Simulation summary

HSE06 hybrid DFT predicts that interstitial Cu in zinc-blende SiGe [F-43m] (an ordered alloy, charge 0, spin 1/2, about Td symmetry, nucleus: Ge with 4 Si at 2.40 to 2.43 Å and 1 Cu at 2.80 Å, 2.8 Å from the atom with the most spin, mean of 6 alike) (remark: probably depends on the cell's size; the isotropic part lacks core polarization) has a principal HFCC A(⁷³Ge), smallest in magnitude of -12.2 MHz, an intermediate-magnitude principal value of the ⁷³Ge hyperfine tensor of -12.2 MHz and a principal component of A(⁷³Ge) with the largest absolute value of -12.5 MHz.
HSE06 hybrid DFT gives Ge on N's site in wurtzite AlN [P63mc] (charge 0, spin 1/2, about C1 symmetry, nucleus: Ge with 4 Al at 2.24 to 2.28 Å, part of the defect and with the most spin) (remark: the isotropic part lacks core polarization) a principal HFCC A(⁷³Ge), smallest in magnitude of 45.7 MHz, an intermediate-magnitude principal value of the ⁷³Ge hyperfine tensor of 46.3 MHz and a principal component of A(⁷³Ge) with the largest absolute value of -49.8 MHz.